Computed values

With TASK, we obtain for a V_O complex with 2 N replacing 2 neighboring O, near the a-Al2O3/a-InGa3Zn2O8 interface (0.3 Å deep in a-InGa3Zn2O8, measured from interface 1) (remark: one site in one model; the defect moves or rebonds away from this site; includes a wider rearrangement of the stack; the same calculation in HSE06 missed its lab check) an ε(+4/+3) − E_VBM, a-InGa3Zn2O8 of 1.09 eV. Calculations on oxygen vacancy near the a-HfO2/a-InGa3Zn2O8 interface (site with 2 Ga, 1 In and 1 Zn neighbors in amorphous InGa3Zn2O8, 1.7 Å away from interface 2) with TASK (remark: one site in one model; one charge is only metastable; the glass itself may hold the carrier; a nearby site is lower; a lower state of another sort isn't counted; not converged with the cell's size; a lower structure may be missing; the same calculation in HSE06 missed its lab check) yield an ε(+2/+1) − E_VBM, a-InGa3Zn2O8 of 2.87 eV.